First-principles data

| Crystal | Symmetry | Case | Functional | Remark | Formation energy [eV] |
|---|---|---|---|---|---|
| Hf2Zr4TiN7 | Cm | neutral N vacancy defect (VN) (site 6 of 7), 42-atom supercell, referenced to the pure elements | DFT-PBEsol | - | 3.40 |
| tin monosulfide | P2_1/m | neutral O at an interstitial site (O_i), Sn-rich case, periodic cell with 32 atoms | SevenNet-0 (machine-learned potential) | doubtful: it includes the strain energy of another functional's geometry | -0.55 |
| H8CdCuO4Cl4 | P-1 | neutral H vacancy defect (VH) (site 3 of 4), 36-atom supercell, referenced to the pure elements | DFT-PBEsol | - | 2.36 |
| Zr5Pb3Te | P6_3/mcm | neutral Zr vacancy defect (VZr) (7-fold site), 36-atom supercell, referenced to the pure elements | rev-vdW-DF2 | doubtful: it includes the strain energy of another functional's geometry | 1.00 |
| Al2B4PAs5 | Cm | neutral As vacancy defect (VAs) (site 4 of 5), 36-atom supercell, referenced to the pure elements | r2SCAN+D3(BJ) | - | 2.66 |
| GeSi11 | P31m | neutral Ge-on-Si antisite (site 2 of 5), 36-atom cell, Ge-rich | DFT-PBEsol | - | 0.07 |
| Ti4MnSe8 | I-4m2 | neutral Ti vacancy, 26-atom cell, from the pure elements | DFT-HSE06 | doubtful: it includes the strain energy of another functional's geometry | 3.63 |
| Ta4VGe3 | C2/c | neutral Ge vacancy defect (Va_Ge) (next to 2 Ge and 8 Ta), 32-atom supercell, referenced to the pure elements | r2SCAN+SOC | doubtful: it includes the strain energy of another functional's geometry | 1.51 |
| half-Heusler MgPtSn | - | neutral native Mg interstitial (Mg_i), 24-atom supercell, referenced to the pure elements | MS2 | doubtful: it includes the strain energy of another functional's geometry | -0.39 |
| Ti3Ir2Ga3 | P-62m | neutral antisite Ga on the Ti sublattice (GaTi), 24-atom supercell, referenced to the pure elements | SevenNet-l3i5 (machine-learned potential) | - | 0.60 |
| ZrVMn4 | F-43m | neutral antisite vanadium on the Zr sublattice, 24-atom supercell, referenced to the pure elements | MACE-MPA-0 (machine-learned potential) | - | 0.27 |
| MgLa2Y | P4mm | neutral La-on-Mg antisite, 32-atom cell, from the pure elements | SevenNet-0 (machine-learned potential) | - | 0.38 |
| ordered Ga0.5Al0.5BP2 | Pm | neutral antisite Al on the Ga sublattice (AlGa), 64-atom supercell, referenced to the pure elements | WC | doubtful: it includes the strain energy of another functional's geometry | -0.36 |
| In4N3As | P3m1 | neutral In vacancy defect (VIn) (site 3 of 4), 32-atom supercell, referenced to the pure elements | optB88-vdW | doubtful: it includes the strain energy of another functional's geometry | -0.40 |
| ordered Zr0.25Ti0.75Si0.875Ge0.125 | Cm | neutral Ti vacancy defect (VTi) (site 5 of 5), 32-atom supercell, referenced to the pure elements | DFT-r2SCAN | - | 3.46 |
| NbPd14Al | P4/mmm | neutral Pd vacancy defect (VPd) (site 2 of 5), 32-atom supercell, referenced to the pure elements | DFT-r2SCAN | - | 1.27 |
| MgScPd6 | P4/mmm | neutral Sc-on-Mg antisite, 32-atom cell, from the pure elements | DFT-HSE06 | doubtful: it includes the strain energy of another functional's geometry | -1.85 |
| SnGe13C2 | Cm | neutral Ge vacancy (site 13 of 13), 48-atom cell, from the pure elements | DFT-HSE06 | doubtful: it includes the strain energy of another functional's geometry | 0.75 |
| AgMnSnSe4 | Imma | neutral Mn vacancy, 28-atom cell, from the pure elements | DFT-r2SCAN | doubtful: it includes the strain energy of another functional's geometry | 2.98 |
| K3TiNb2O9 | P-3m1 | neutral Nb vacancy defect (VNb), 30-atom supercell, referenced to the pure elements | MACE-MPA-0 (machine-learned potential) | - | 14.90 |
| ordered Si0.5Ge0.4Sn0.1 | C2 | neutral antisite Sn on the Si sublattice (SnSi) (next to 1 Ge, 2 Si and 1 Sn), 40-atom supercell, referenced to the pure elements | optB88-vdW | doubtful: it includes the strain energy of another functional's geometry | 0.62 |
| Pt5Ag3 | Cmmm | neutral Ag vacancy defect (VAg) (next to 4 Ag and 8 Pt), Pt-rich case, periodic cell with 32 atoms | DFT-PBEsol | - | 1.24 |
| Hf2NbSe2Te4 | P3m1 | neutral Te vacancy defect (VTe) (site 4 of 4), 36-atom supercell, referenced to the pure elements | r2SCAN+D3(BJ) | - | 3.29 |
| Pb3SnSe3Te | Amm2 | neutral Pb vacancy defect (VPb) (next to 5 Se and 1 Te), 32-atom supercell, referenced to the pure elements | DFT-PBEsol | - | 1.72 |